First-principles data

## magnesium at the coincidence-lattice interface of iridium (111) with the titanium-terminated (111) face of TiN, substitution at the most open Ir site, coverage one solute per 1.02 nm², 16 and 13 surface cells matched, relative rotation 13.9°, TiN strained 0.8% and 0.8%
DFT-r2SCAN results
remark: not checked against measurements; an idealized interface, with no sites tried inside the TiN
solute segregation energy, referenced to a substitutional site in bulk Ir (negative values favour segregation): 0.87 eV

## Co at the Σ5 (001) twist grain boundary in fcc Ir, solute at the Ir site with the most free volume, 1 atom per 0.74 nm²
DFT-r2SCAN results
remark: this method missed its lab check
solute segregation energy, referenced to a substitutional site in bulk Ir (negative values favour segregation): 0.07 eV